| formula | symmetry | method | remark | density of states within about 0.4 eV of the Fermi level [states/eV per atom] | spin polarisation near the Fermi level [%] |
|---|---|---|---|---|---|
| Ag2Bi2CuFeO8 | P-4 | GGA-PBEsol | doubtful | 0.385 | 19.94 |